Calculated properties

Q: What does transition-state theory with Eckart tunneling on r2SCAN-D4//ωB97X-D3(BJ) give for the gas-phase ligand exchange WBr5 + GeH4 → WHBr4 + GeH3Br (remark: not checked against measurements; strong spin-orbit coupling is left out)?
A: The log10 rate constant (cm3 molecule-1 s-1, 100 °C, high-P limit) is -24.0, the log10 rate constant (cm3 molecule-1 s-1, 200 °C, high-P limit) is -21.9, the log10 rate constant (cm3 molecule-1 s-1, 300 °C, high-P limit) is -20.5 and the log10 rate constant (cm3 molecule-1 s-1, 400 °C, high-P limit) is -19.5.